First-principles data

compound	system	method	remark	IP_vert [eV]	adiabatic ionization energy [eV]	electron affinity at the fixed neutral geometry [eV]	adiabatic electron affinity Eea [eV]	VDE of the anion [eV]
gaseous Mn(O2CH)	name: (formato)manganese	B2GP-PLYP-D3(BJ)//ωB97X-D3(BJ)	not checked against measurements	7.49	7.30	0.74	0.92	1.22